Calculated properties

At the hybrid DFT (HSE06) level, an O-vacancy defect near the SiO2–4H-SiC(11-20) interface (2-coordinated site (all Si) in amorphous SiO2, 3.0 Å away from interface 2) (remark: one site in one model; this method missed its lab check) shows a +2/0 CTL referenced to the 4H-SiC VBM of 0.13 eV, an energy of the 4H-SiC CBM above the +2/0 transition level of 3.01 eV, an ε(+2/0) − E_VBM, a-SiO2 of 2.30 eV and an Ec − E(+2/0), amorphous SiO2 of 5.17 eV.